At the DFT (r2SCAN) level, tetragonal Y3Ga2 in No. 140 shows an average Bader volume per Y atom of 18.6 Å³ and an average Bader volume per Ga atom of 35.2 Å³.
At the r2SCAN+rVV10 level, monoclinic Sr6IrN in No. 12 shows an average Bader volume per Sr atom of 36.5 Å³, an average Bader volume per Ir atom of 56.9 Å³ and an average Bader volume per N atom of 23.5 Å³.
At the DFT (r2SCAN) level, cubic TiTaNbPd in No. 216 shows an average Bader volume per Ti atom of 10.6 Å³, an average Bader volume per Ta atom of 16.8 Å³, an average Bader volume per Nb atom of 18.4 Å³ and an average Bader volume per Pd atom of 20.2 Å³.
According to DFT (r2SCAN), cubic SrAg3Rh4O12 in No. 204 has an average Bader volume per Ag atom of 13.4 Å³, an average Bader volume per Sr atom of 14.0 Å³, an average Bader volume per Rh atom of 11.0 Å³ and an average Bader volume per O atom of 10.1 Å³.
According to DFT (r2SCAN), tetragonal Ta3W2Rh in No. 123 has an average Bader volume per Ta atom of 14.4 Å³, an average Bader volume per W atom of 18.6 Å³ and an average Bader volume per Rh atom of 18.8 Å³.
At the DFT (r2SCAN) level, Cr3PdB3 in Cmcm shows an average Bader volume per Cr atom of 9.6 Å³, an average Bader volume per Pd atom of 15.2 Å³ and an average Bader volume per B atom of 8.7 Å³.
At the r2SCAN+rVV10 level, C16H14N2O3S2 in P-1 shows an average Bader volume per C atom of 10.0 Å³, an average Bader volume per H atom of 6.8 Å³, an average Bader volume per O atom of 17.0 Å³, an average Bader volume per N atom of 15.5 Å³ and an average Bader volume per S atom of 17.0 Å³.
According to DFT (r2SCAN), hexagonal LaCo4Cu in No. 187 has an average Bader volume per La atom of 19.5 Å³, an average Bader volume per Co atom of 13.8 Å³ and an average Bader volume per Cu atom of 12.9 Å³.
At the DFT (r2SCAN) level, orthorhombic YAgZn10 in No. 47 shows an average Bader volume per Y atom of 16.5 Å³, an average Bader volume per Ag atom of 21.2 Å³ and an average Bader volume per Zn atom of 15.6 Å³.
At the DFT (r2SCAN) level, rhombohedral Cs3Rb3MgF8 in No. 166 shows an average Bader volume per Cs atom of 34.1 Å³, an average Bader volume per Rb atom of 26.0 Å³, an average Bader volume per Mg atom of 4.8 Å³ and an average Bader volume per F atom of 17.1 Å³.
At the DFT (r2SCAN) level, Sr2RhTiO6 in C2/m shows an average Bader volume per Sr atom of 15.4 Å³, an average Bader volume per Rh atom of 10.3 Å³, an average Bader volume per Ti atom of 6.7 Å³ and an average Bader volume per O atom of 11.9 Å³.
According to DFT (r2SCAN), orthorhombic Li3SbS4 (lithium thioantimonate) in No. 31 has an average Bader volume per Li atom of 3.7 Å³, an average Bader volume per Sb atom of 18.9 Å³ and an average Bader volume per S atom of 36.4 Å³.